Computed values

r²SCAN run on silver zinc phosphate (I-4, No. 82), +1.6% equibiaxial strain in (001) finished: total energy per atom referenced to zero strain = 1.187 meV/atom, average in-plane stress (tensile positive) = 0.853 GPa